Calculated properties

1. TaCaB4 (P6/mmm, no. 191): r²SCAN modulus of rigidity 197 GPa, elastic modulus 445 GPa
2. Ta3Se2 (I4/mmm, no. 139): Eliashberg theory (on r²SCAN's linear response, with PBEsol's spin-orbit correction) linear specific heat coefficient γ_el (r2SCAN, incl. any SOC correction) 8.16 mJ/(mol K²), anisotropic Eliashberg T_c (r2SCAN, with any spin-orbit correction) 2.5 K, electron-phonon interaction constant λ 0.58, T_c (isotropic Migdal–Eliashberg) 2.0 K, r2SCAN London penetration depth λ_L in the clean limit, including any SOC correction 63 nm, clean-limit coherence length (r2SCAN, with any SOC correction) 222 nm
3. anatase (TiO2): HSE06 calculated direct band gap 3.99 eV [observed: smallest direct gap = 3.5 eV (anatase)]
4. Cu8GeS6 (Pmn2_1, no. 31): HSEsol calculated energy gap 1.82 eV
5. Be2Zr3B4 (P-62m, no. 189): r²SCAN, for the best-conducting or the mean polarisation (remark: above a zero of ε1 at 1.20 eV that is too damped to count) first plasmon energy E_p (best-conducting or mean polarisation) 19.63 eV
6. VTiP (Pnma, no. 62): r²SCAN ρ(300 K) for 8 nm × 8 nm wire (r2SCAN, SOC-corrected where applicable) 56.3 μΩ-cm, electron Drude lifetime τ_D at room temperature from r2SCAN, with spin–orbit correction if any 19.0 fs, phonon-limited resistivity at 77 K from the Ziman formula (r2SCAN, including any spin-orbit correction) 2.29 μΩ-cm, r2SCAN plasma energy including any spin-orbit correction 2.75 eV, phonon-limited TCR at room temperature (r2SCAN, including any SOC correction) 0.421 % per K, resistivity along the most resistive direction divided by that along the least resistive (r²SCAN, any spin-orbit correction included) 1.35
7. Nb2Ca2O7 (111) (Fd-3m, no. 227): r²SCAN (remark: may be polar) surface energy 1.86 J m-2
8. GeNb2O6 (C2/c, no. 15): G₀W₀@r²SCAN (with r²SCAN's spin-orbit coupling added) calculated minimum direct band gap (G0W0+SOC) 3.45 eV, calculated E_g,dir − E_g (G0W0+SOC) 0.04 eV
9. InCu2BSe4 (I-4, no. 82): r²SCAN modulus of rigidity 32 GPa, elastic modulus 85 GPa
10. LaCrO4Cl (P21/c): r²SCAN+U K_0 46 GPa
11. TaRbS5 (P2_1/c, no. 14): r²SCANh E_f -0.98 eV per atom
12. Ac2Ga2Te (R-3m), (10-11) surface: r²SCAN+rVV10 surface energy 1.11 J m-2
13. LaPdSn3 (I4mm): r²SCAN modulus of rigidity 20 GPa, elastic modulus 55 GPa
14. wurtsalt ZrZnN2: HSE06 calculated direct band gap 3.94 eV
15. AlS (P6_3/mmc, no. 194): a model fitted to full electron-phonon transport (PBEsol, on bands fitted to HSE06's) p-type PF_max (averaged over directions, model fitted to full electron-phonon matrix elements) 12 μW/(cm K²)
16. La3Sn4 (Cmcm): r²SCAN+rVV10 ρ_calc 6.82 g/cc, E_hull (compound itself excluded from the hull) 2 meV atom⁻¹, atomization energy per atom 4.65 eV per atom, total density of states (TDOS) at E_F 0.40 per eV per atom
17. Y4AsTe3 (Cmmm), (010) surface: r²SCAN+rVV10 surface energy 0.66 J m-2
18. Bi3AsSe2 (C2/c, no. 15): PBEsol average volume per atom 26.9 Å³ per atom
19. Zn2PN3 (Cmc2_1, no. 36), temperature: 300, mass of: Zn, mass: 24.3: Boltzmann equation in the hybrid HSE06, with Zn's mass set to 24.3 κ_C/(κ_P + κ_C) at room temperature (phonon BTE, HSE06, mass substitution on one element) 0.75 %, proportion of heat-carrying phonon scattering due to 4-phonon interactions at room temperature (Peierls-Boltzmann equation, HSE06 hybrid functional, one element assigned a different mass) 3.2 %, median mean free path for heat conduction at room temperature from the phonon Boltzmann equation with HSE06 and a modified mass for one element 199.1 nm, a-axis lattice thermal conductivity at room temperature (BTE, HSE06, atomic mass of one element modified) 38.75 W m⁻¹ K⁻¹, HSE06 phonon thermal conductivity in the b direction at room temperature from Boltzmann transport theory with one element's mass artificially altered 39.11 W m⁻¹ K⁻¹, lattice thermal conductivity along the c axis at room temperature (BTE, HSE06) with the atomic mass of one element altered 47.56 W m⁻¹ K⁻¹
20. double perovskite NbAlCa2O6: an optimally tuned hybrid (PBE-based) tuned short-range Fock exchange fraction α 26.6 %, second central moment of the Wannier function used in the tuning procedure 1.13 Å²
21. Sr2TaNb4O9 (P4/mmm): r²SCAN modulus of rigidity 110 GPa, elastic modulus 280 GPa
22. YHfF7 (P21): r²SCAN0 calculated energy gap 10.48 eV
23. In3GaO6 (R-3): HSE06 calculated direct band gap 3.08 eV, calculated band gap including spin-orbit coupling 3.00 eV
24. CsSn2As3O12 (R-3c, no. 167): HSE06 calculated energy gap 4.23 eV
25. Na3Sr3Cd (Imm2): r²SCAN calculated energy gap 0.00 eV
26. CrV6Ti (Pm-3, no. 200): r²SCAN E_f 0.10 eV per atom
27. alpha-VAg3O4 (11-2): r²SCAN surface energy 0.51 J m-2
28. La4In4O11 (P1): strained cells' levels (r²SCAN, without spin-orbit coupling) deformation potential Ξ of the conduction band 4.4 eV
29. Ga2GeSe (I-42d, no. 122): HSE06 net magnetic moment μ 0.00 μB per atom
30. alumotantite (TaAlO4): G₀W₀@r²SCAN (with r²SCAN's spin-orbit coupling added) calculated minimum direct band gap (G0W0+SOC) 5.61 eV, calculated E_g,dir − E_g (G0W0+SOC) 0.13 eV
31. Sc5SiS4 (I4/m, no. 87): r²SCAN modulus of rigidity 63 GPa, elastic modulus 156 GPa
32. BaTiO3 (Amm2): r²SCAN calculated Kane energy E_P of the lowest direct interband transition 0.68 eV